Computed values

Task: estimate the OFR2 result for FeCoNi3 (Cmcm).
Answer: highest magnetic moment on any atom 2.82 μB, saturation magnetisation μ_0M_s 1.40 T, magnitude of the spin polarization at the Fermi level 58 % and min(E_non-FM) − EFM 27 meV per magnetic atom

Task: estimate the HSE06 hybrid DFT result for spiroffite (Mn2Te3O8).
Answer: theoretical band-gap energy 3.60 eV

Q: What does r2SCAN meta-GGA give for tetragonal Mg5SeS4 (I4/mmm)?
A: The high-frequency dielectric constant ε∞ (r2SCAN) is 5.06.

Task: estimate the vdW-DF-cx result for trigonal Mo2TeSe3 (P3m1).
Answer: crystallographic density Dx 7.28 g/cc and E_compound − E_competing phases 19 meV/atom

Q: What does HSE06 hybrid DFT give for Nd2Pt2O7 (Fd-3m) (remark: 4f moments left out)?
A: The total magnetic moment per atom is 0.00 μB/atom.

When AgGaTe2 (I-42d) is measured, the thermal conductivity is 1 W/(m K) (chalcopyrite, 300 K).
Q: What does Boltzmann equation in r2SCAN+rVV10 give for chalcopyrite AgGaTe2?
A: The ratio of coherence conductivity κc to total lattice thermal conductivity κL at 300 K (BTE with the r2SCAN functional) is 5.75 %, the highest-to-lowest directional ratio of lattice thermal conductivity κl at 300 K obtained by solving the BTE with r2SCAN force constants is 1.04, the r2SCAN BTE phonon thermal conductivity κph in the direction of poorest heat conduction at 300 K is 1.53 W/m·K, the average phonon linewidth-to-frequency ratio at 300 K from the Boltzmann transport equation with r2SCAN is 3.32 % and the direction-averaged lattice thermal conductivity κL at 300 K from dispersion-corrected r2SCAN is 1.57 W/m·K.

Q: What does r2SCAN+rVV10 give for orthorhombic Ni3GeS (Pmc2_1)?
A: The V/N is 13.3 Å3/atom.

Q: What does r2SCAN meta-GGA give for cubic CaHf3N4 (Pm-3m)?
A: The E_form is -1.78 eV/atom.

Task: estimate the r2SCAN meta-GGA result for tetragonal Mn4RuAl5(121) (P4/m).
Answer: E_vac − EF 4.46 eV

Q: What does r2SCAN meta-GGA give for Th7Ni3 (P63mc)?
A: The bulk elastic modulus is 75 GPa.

Task: estimate the r2SCAN+U result for monoclinic CaLaMnNbO6 (P2_1).
Answer: bulk elastic modulus 148 GPa

Q: What does r2SCAN meta-GGA give for orthorhombic La2ZrO5 (Pnma)?
A: The crystallographic density Dx is 5.95 g/cc, the E_compound − E_competing phases is 20 meV/atom and the cohesive energy per atom is 7.21 eV/atom.

Task: estimate the r2SCANh result for Li2Ba6Ti16O39 (C2/m).
Answer: total magnetic moment per atom 0.00 μB/atom

Q: What does r2SCAN+rVV10 give for triclinic CsAs2Te4(012) (P1)?
A: The surface energy γ is 0.25 J m⁻².

Task: estimate the r2SCAN meta-GGA result for SrNdPt4 (F-43m).
Answer: hyperbolic window width ΔE 0.00 eV, C* 8, lightness in CIE L*a*b* colour space 80, color coordinate a* 3, b* color value (+ yellow, − blue) 7 and lowest principal plasma energy 4.54 eV

Q: What does r2SCAN meta-GGA give for Hf2Pd3Cu (P4mm)?
A: The V/N is 16.4 Å3/atom.

Q: What does r2SCAN meta-GGA give for HoPdGa (Pnma) (remark: 4f moments left out)?
A: The total magnetic moment per atom is 0.00 μB/atom.

Task: estimate the optB86b-vdW result for trigonal BiSb4Te7 (P-3m1).
Answer: crystallographic density Dx 6.72 g/cc, E_compound − E_competing phases 36 meV/atom and total density of states (TDOS) at EF 0.54 per eV per atom

Task: estimate the a photodiode's simulation (drift-diffusion, with HSE06's gap and AMSET on r2SCAN's bands) result for orthorhombic Al4CO4 (Cmc2_1).
Answer: photodiode 3 dB bandwidth 23.887 GHz, bandwidth-efficiency product 23.88 GHz, saturation current density J_sat 1891.3 A/cm² and QE (λ = 213 nm) 100 %

Q: What does r2SCAN meta-GGA give for monoclinic Li11ZrAs5 (Cm)?
A: The ε_inf is 7.68, the lowest zone-centre optical mode frequency is 52 1/cm, the ω_max(Γ) with LO–TO splitting is 480 1/cm and the mean wavenumber of the polar vibrational modes is 67 1/cm.

Task: estimate the r2SCAN, from the Fermi surface result for YZrSn (P4/nmm).
Answer: average Drude plasma frequency 2.63 eV

Q: What does r2SCAN meta-GGA give for tetragonal Ta5Mo(111) (P4/mmm)?
A: The surface energy γ is 2.85 J m⁻².

Task: estimate the Boltzmann equation in r2SCAN+rVV10 result for rock-salt MgS.
Answer: ratio of coherence conductivity κc to total lattice thermal conductivity κL at 300 K (BTE with the r2SCAN functional) 0.98 %, highest-to-lowest directional ratio of lattice thermal conductivity κl at 300 K obtained by solving the BTE with r2SCAN force constants 1.00, r2SCAN BTE phonon thermal conductivity κph in the direction of poorest heat conduction at 300 K 19.05 W/m·K, average phonon linewidth-to-frequency ratio at 300 K from the Boltzmann transport equation with r2SCAN 1.21 % and direction-averaged lattice thermal conductivity κL at 300 K from dispersion-corrected r2SCAN 19.1 W/m·K

Q: What does Boltzmann equation in r2SCAN, with Tm's mass set to 88.9 give for hexagonal TmGaO3 (P6_3cm) (temperature: 300, grain: 20, mass of: Tm, mass: 88.9)?
A: The share of κ_lat due to interband phonon tunnelling at 300 K (r2SCAN, Boltzmann equation, mass substitution on one element) is 5.31 %, the four-phonon contribution to the total scattering rate of heat-carrying phonons at 300 K with one element's mass modified (BTE, r2SCAN) is 3.1 %, the κ-weighted median phonon MFP at 300 K with mass substitution on one element (Boltzmann transport, r2SCAN meta-GGA) is 129.3 nm, the κL along a at 300 K (BTE, r2SCAN, one element's mass modified) is 13.79 W/m·K, the κL along b at 300 K (r2SCAN, phonon BTE, modified mass for one element) is 13.79 W/m·K and the lattice thermal conductivity along the c axis at 300 K (BTE, r2SCAN, one element's mass modified) is 19.52 W/m·K.

Task: estimate the r2SCAN+rVV10, from the Fermi surface result for KSrN4 (C2/m).
Answer: average Drude plasma frequency 1.51 eV

Q: What does anisotropic Eliashberg theory in PBEsol give for orthorhombic Th3C2O (Immm)?
A: The critical temperature within the anisotropic Migdal–Eliashberg formalism is 2.2 K.

Task: estimate the Boltzmann equation in PET-MAD, on a structure that the potential relaxed and DFT didn't result for rhombohedral Al4C3 (R-3m) (temperature: 300).
Answer: relative coherence contribution to the lattice thermal conductivity at 300 K (BTE, machine-learned potential) 1.00 %, fraction of the scattering of heat-carrying phonons arising from four-phonon (4ph) processes at 300 K in a Boltzmann transport calculation with a machine learning interatomic potential (MLIP) 4.0 %, phonon mean free path at 50% cumulative lattice thermal conductivity at 300 K (BTE, machine-learning potential) 50.7 nm, 300 K lattice thermal conductivity (LTC) along a from the Peierls–Boltzmann equation using a machine-learned potential 30.36 W/m·K, phononic thermal conductivity κph parallel to the crystallographic b axis at 300 K from the BTE with a machine learning potential (MLP) 30.36 W/m·K and κL along c at 300 K (MLIP-BTE) 28.20 W/m·K

Task: estimate the DFT (PBEsol) result for hexagonal MgHfB4 (P6/mmm).
Answer: bulk elastic modulus 189 GPa

Q: What does r2SCAN meta-GGA give for cubic Mn5PdS8 (F-43m)?
A: The crystallographic density Dx is 4.15 g/cc, the E_compound − E_competing phases is 36 meV/atom, the cohesive energy per atom is 3.98 eV/atom and the total density of states (TDOS) at EF is 0.35 per eV per atom.

Q: What does r2SCAN meta-GGA give for orthorhombic LiEr4Ge4(121) (Pnma)?
A: The E_vac − EF is 2.61 eV.

Q: What does r2SCAN+rVV10 give for orthorhombic SrInBi (Pnma)?
A: The total magnetic moment per atom is 0.00 μB/atom.

Q: What does Meep, on r2SCAN give for rhombohedral Zr6CN3 (R3) (gap: HSE06)?
A: The mask ΔBF between two pitches is 6.1 nm and the image contrast of the mask's dense lines is 96.4 %.